Calculated properties

Within HSE06, Zn substituting for Al in MnAl2Si (P63/mmc) (1 in 16) is found to have a density of states within about 0.4 eV of the Fermi level of 0.337 states/eV per atom.
Ge_Si⁰ (next to 2 Ge, 4 Mo, 4 Ru and 4 Si) in Mo₂Ru₃Si₃Ge₂ (P2/m, monoclinic) (30-atom supercell) was studied in HSE06, where its density of states within about 0.4 eV of the Fermi level equals 0.474 states/eV per atom.
Within HSE06, HfZrRuRh (F4̄3m, cubic) is found to have a density of states within about 0.4 eV of the Fermi level of 0.648 states/eV per atom.
P_Te (next to 3 Re) in TaRe₃S₄Te₄ (R3m, rhombohedral) (sublattice concentration 1/16) was studied in BEEF-vdW, where its density of states within about 0.4 eV of the Fermi level equals 0.403 states/eV per atom.
Ta substituting for Ni (14-fold site) in Ti3Ni4 (R-3) (1 in 16) was studied in LDA, where its density of states within about 0.4 eV of the Fermi level equals 0.931 states/eV per atom.
YNb₂Ge₂ (Fmmm, orthorhombic) was studied in LDA, where its density of states within about 0.4 eV of the Fermi level equals 0.344 states/eV per atom.
Within GGA-PBEsol, Mn_Ta (site 3 of 3) in HfTa₅C₆ (C2/m, monoclinic) (sublattice concentration 1/15) is found to have a density of states within about 0.4 eV of the Fermi level of 0.315 states/eV per atom, a spin polarisation near the Fermi level of 4.04 %, a net spin moment of the cell of 2.501 μB and a largest spin moment on one atom of 2.326 μB.
Ag_Pt⁰ in PtPdAgGa (P4mm, tetragonal) (32-atom supercell) was studied in GGA-PBEsol, where its density of states within about 0.4 eV of the Fermi level equals 0.274 states/eV per atom.
Within GGA-PBEsol, v_Fe⁰ (site 1 of 4) in Fe₉Pt₂Ni (P4/mmm, tetragonal) (48-atom supercell) is found to have a density of states within about 0.4 eV of the Fermi level of 1.167 states/eV per atom, a spin polarisation near the Fermi level of -30.56 %, a net spin moment of the cell of 96.76 μB and a largest spin moment on one atom of 2.740 μB.
Ti₃Mo (Fm3̄m, cubic) was studied in r2SCAN+SOC (remark: doubtful), where its density of states within about 0.4 eV of the Fermi level equals 1.296 states/eV per atom, its largest spin moment on one atom equals 1.063 μB and its largest orbital moment on one atom, in size equals 0.014 μB.
Within GGA-PBEsol, Si substituting for Al (site 1 of 2) in TiNbAl2 (I-4m2) (1 in 18) is found to have a density of states within about 0.4 eV of the Fermi level of 0.660 states/eV per atom.
Within r2SCAN+D3(BJ)+SOC, Hf substituting for Y in YCu2Al3 (P6/mmm) (1 in 6) is found to have a density of states within about 0.4 eV of the Fermi level of 0.267 states/eV per atom.